Formula; Space group; System; Theory; Total magnetic moment change ΔM upon vacancy formation [μ_B]
V2SiO5; Fddd; neutral V vacancy; r2SCAN+U; 1
hafnium zirconium nitride (Hf₄ZrN₄); I4/m, tetragonal; neutral nitrogen vacancy defect; DFT-r2SCAN; 0.00
strontium hafnium oxide (Sr₂Hf₃O₈); C2/m, monoclinic; neutral hafnium vacancy defect; B3LYP; 0.00
La3Co4B4N3; I4/mmm; neutral N vacancy; DFT-r2SCAN; 0.00
Sr-Mg-Pt compound Sr₂Mg₁₂Pt₇; P-6, hexagonal; neutral magnesium vacancy defect; DFT-r2SCAN; 0.00
ilmenite-type CuVO₃; R-3, rhombohedral; neutral oxygen vacancy defect; DFT-r2SCAN; 2
HfZrN; P3m1; neutral N vacancy; DFT-r2SCAN; 0.00
zinc beryllium oxide (ZnBeO₂); I-42d, tetragonal; neutral zinc vacancy defect; r2SCAN+rVV10; 2